DFT results

[RPBE on r2SCAN geometries] GaN(0001) surface with Cl at three-quarter coverage with respect to the top Ga layer, one impact of a neutral 35 eV Ar atom, incident along the normal, on a line that passes 1.42 Å from Cl 1.8 Å above the top and 0.16 Å from Ga 0.1 Å below the top, slab at 0 K, at the moment of the greatest force on the projectile (remark: not checked against measurements; one trajectory, not a mean): P.E. w.r.t. the resting slab and a non-interacting projectile = 15.55 eV
[r2SCAN+rVV10] a 5-atom Fe cluster on TiN(111), with a full layer of O in the places of the next N, lowest form found, unreacted with the surface (remark: this method missed its lab check; a larger cell may hold a lower, longer shape; rests on an intact structure that is metastable against reacting with the surface; an idealized termination): fragmentation energy, N → 3 + 2 atoms, both fragments adsorbed = 1.48 eV
[DFT (r2SCAN)] F-for-O substitution in amorphous In-Ga oxide with 1 In to every 5 Ga, at an O site originally bonded to Ga at 1.84 Å, Ga at 1.87 Å, In at 2.09 Å (remark: a learned potential made the glass; not checked against measurements; one site in one model; one of its charges may have a lower form; in a larger cell the conduction band may take its electrons; includes a lasting rearrangement of the glass): (-1/+1) transition level below the conduction band = -0.85 eV
[r2SCAN+rVV10] LaCl3(10-10), top La atom (originally bonded to 8 Cl) carrying 1 PEt3, 1.96 nm² cell: Bader atomic charge of La = 2.10 e, Q_Bader(ligands, total) = 0.13 e, La atom outward displacement = 0.22 Å, shortest lanthanum–surface bond length = 2.92 Å, number of bonds anchoring the lanthanum atom to the surface that remain = 8
[harmonic transition-state theory on optB88-vdW//rev-vdW-DF2] (CH3)3CNH2(ad) → CH3C(CH2)(CH3)NH2(ad) + H(ad) on Cp/Ru(0001) (Cp precoverage 1.9 × 10¹⁴ cm⁻²), 1.59 nm² cell (remark: the same calculation in rev-vdW-DF2 missed its lab check on clean surfaces' barriers; may be too fast, as any rise to the separated fragments isn't counted): decadic logarithm of the forward rate coefficient in s⁻¹ at 200 °C = 5.3, decadic logarithm of the forward rate coefficient in s⁻¹ at 300 °C = 6.5, decadic logarithm of the forward rate coefficient in s⁻¹ at 400 °C = 7.3
[r2SCAN+rVV10 on rescaled rev-vdW-DF2 geometries] Si/Ti-terminated C54-TiSi2(131) with one Ti atom at 2.8 Å depth replaced by Rh, axes a < b < c (remark: the same calculation in rev-vdW-DF2 missed its lab check on pure metals): substitution energy of Rh for Ti relative to bulk Rh and bulk Ti = 0.73 eV, energy change on moving the impurity to this site from an equivalent site 4.6 Å below the surface = 0.32 eV
[rev-vdW-DF2//r2SCAN+rVV10] amorphous Si2N2O with 1.7 NH2, 3.4 OH and 3.4 NH per nm², reaction NH2* + H2O → OH* + NH3 (surface group's replacement), 1.18 nm² cell (remark: not checked against measurements; one patch of a glass that a learned potential made): reactant adsorption energy (negative if bound) = -0.83 eV, reaction energy from separated reactants to separated products at the most favorable site found = -0.45 eV
[r2SCAN+rVV10] amorphous silicon nitride with excess silicon and 13 at.% incorporated H (SiN:H, simulated as Si52N56H16), reaction Si-N + HCl → Si-Cl + H-N of one molecule with one Si-N bond, at one 1.73 Å bond picked as typical, with the attacked Si bonded to 1 H, 2 N and 1 Si, and the leaving N to 3 Si at angles of 108° and 127° to the bond, with the molecule beside it, before it reacts (remark: the glass is a bond-switching model): Si–N distance for the scissile bond (attacked to departing atom) = 1.73 Å, separation between the Si under attack and the incoming molecule's Cl = 3.75 Å, Cl(molecule)–H(transferred) distance = 1.33 Å, distance of the transferred hydrogen atom from the leaving nitrogen atom = 4.16 Å
[HISS] regular Si-O bond near the HfO2/Si(001) interface, 0.4 Å into the Si from interface 1, the upper (001) face of Si against HfO2, total charge 0, reaction: among the atoms of Si-O + HF, a step that breaks Si-O, Hf-O, O-Hf, O-H, Hf-F, Hf-O, O-Hf, Hf-O and Hf-F and forms Si-F, O-H, O-Hf, O-Hf, Hf-O, Hf-O and O-Hf (remark: one path at one site in one model; a more direct path may be much lower; may include a change elsewhere in the stack; not checked against measurements): TS energy referenced to the separated reactants, neutral site and gas-phase HF = 2.00 eV
[PBEsol ΔSCF on r2SCAN+rVV10 geometries] pristine InP (110) facet, O atom (bonded to H and C, and to In of the surface) of intact adsorbed iPrOH, coverage 0.68 per nm² (remark: its lab check passed, but had no case like this): O 1s BE (vs. E_vac of the adsorbate-free surface, one-point calibration to experiment) = 537.81 eV
[r2SCAN on r2SCAN+rVV10 geometries] bare (101) surface of anatase TiO2, Cl atom (bonded to Si, and to Ti of the surface; one of 2 alike) of intact adsorbed SiHCl3, coverage 0.86 per nm² (remark: at best metastable, as a reacted form is lower): Q_Bader of Cl (ground state) = -0.73 e, Q_Bader of Cl (final state, incl. core-hole charge) = 0.01 e, Bader electrons gained by the adsorbate upon core-hole creation (overestimates the charge transfer) = 0.09
[LAK on r2SCAN geometries] amorphous In-Ga mixed oxide with a molar In-to-Ga ratio of 1:1, Ga atom (bonded to 4 O; 1.94 Å from the defect) at an O vacancy (charge +2; the missing O was bonded to 1 In and 2 Ga; nearest metals Ga at 1.9 Å, Ga at 2.1 Å, In at 2.4 Å, In at 3.4 Å and In at 3.6 Å) (remark: such values missed their lab check; a learned potential made the glass): ⁷¹Ga C_Q = 16.1 MHz